Within r2SCAN+rVV10, tetragonal La$_4$O$_2$P$_3$Sr$_2$ in I4/mmm is found to have a mean Bader basin volume (Sr) of 21.3 Å³, a mean Bader basin volume (La) of 22.1 Å³, a mean Bader basin volume (P) of 38.5 Å³ and a mean Bader basin volume (O) of 13.7 Å³. Within r2SCAN meta-GGA, Cr3PtP4 in Pm is found to have a mean Bader basin volume (Cr) of 9.6 Å³, a mean Bader basin volume (Pt) of 17.3 Å³ and a mean Bader basin volume (P) of 16.4 Å³. Within r2SCAN+rVV10, NiSe4S2Br2 in P-1 is found to have a formation energy of -0.1 eV/atom. Within r2SCAN meta-GGA, ScHf2Ni4Ge2Si2 in Immm is found to have a plasma frequency of 2.47 eV, a rms Fermi velocity of 2.29 ×10⁵ m/s, a resistivity times mean free path of 23.8 ×10⁻¹⁶ Ω m², a lowest plasma frequency of 1.77 eV, a highest plasma frequency of 2.92 eV and a resistivity times mean free path along best axis of 17.1 ×10⁻¹⁶ Ω m². Ba2Bi4Sb in I4/mmm was studied in r2SCAN+rVV10, where its colour CIELAB (L*) equals 86, its colour CIELAB (a*) equals 6, its colour CIELAB (b*) equals 9 and its colour CIELAB (C*) equals 10. Within r2SCAN meta-GGA, orthorhombic AlPtTa$_2$ in Immm is found to have a nearest neighbours (Pt–Al) of 2.72 Å and a nearest neighbours (Ta–Ta) of 2.72 Å. rhombohedral O$_8$RbRhSe$_2$ in R$\bar{3}$ was studied in r2SCAN meta-GGA, where its nearest neighbours (Se–O) equals 1.62 Å, its nearest neighbours (Rh–O) equals 2.02 Å and its nearest neighbours (Rb–O) equals 3.01 Å. Within r2SCAN meta-GGA, CoNi2Ir in P2/m is found to have an elastic constant (C44) of 113 GPa, an elastic constant (C55) of 88.9 GPa, an elastic constant (C66) of 143 GPa, an elastic constant (C15) of 31.6 GPa, an elastic constant (C25) of -36.0 GPa and an elastic constant (C35) of -8.5 GPa. Within r2SCAN+rVV10, the 193Ir Mössbauer spectrum of Nb2IrSe6 in C2/m is found to have an isomer shift against Ir metal (Ir) of -1.03 mm/s. CrMnPtZn in F-43m was studied in r2SCAN meta-GGA, where its site moments (Cr) equals -3.20 μB, its site moments (Mn) equals 3.89 μB and its site moments (Pt) equals 0.23 μB. monoclinic BrCY in C2/m was studied in r2SCAN+rVV10, where its bulk modulus equals 34 GPa. Within r2SCAN+rVV10, monoclinic AsSb$_2$SeY$_4$ in P2/m is found to have a plasma frequency of 3.69 eV, a rms Fermi velocity of 7.76 ×10⁵ m/s, a resistivity times mean free path of 28.2 ×10⁻¹⁶ Ω m², a lowest plasma frequency of 3.64 eV, a highest plasma frequency of 3.74 eV and a resistivity times mean free path along best axis of 27.5 ×10⁻¹⁶ Ω m². tetragonal CrHf$_2$Ni$_9$ in P4/mmm was studied in r2SCAN meta-GGA, where its nearest neighbours (Cr–Ni) equals 2.50 Å, its nearest neighbours (Ni–Ni) equals 2.50 Å and its nearest neighbours (Hf–Ni) equals 2.58 Å. monoclinic Nb$_4$RhW in P2/m was studied in r2SCAN meta-GGA, where its electrons per atom (filled shells, Nb 4d) equals 4.2, its band centre from the Fermi level (filled shells, Nb 4d) equals -2.28 eV, its electrons per atom (filled shells, W 5d) equals 4.9, its band centre from the Fermi level (filled shells, W 5d) equals -2.31 eV, its electrons per atom (filled shells, Rh 4d) equals 8.2 and its band centre from the Fermi level (filled shells, Rh 4d) equals -3.30 eV. MoNi12Ge3 in P4/mmm was studied in r2SCAN meta-GGA, where its mean Bader basin volume (Mo) equals 12.6 Å³, its mean Bader basin volume (Ni) equals 10.7 Å³ and its mean Bader basin volume (Ge) equals 12.5 Å³. Within r2SCAN meta-GGA, Zr6Rh16Si7 in Fm-3m is found to have an interband ε2 (0.5 eV) of 100, an interband ε2 (0.75 eV) of 49, an interband ε2 (1 eV) of 49, an interband ε2 (1.25 eV) of 46, an interband ε2 (1.5 eV) of 30 and an interband ε2 (2 eV) of 25.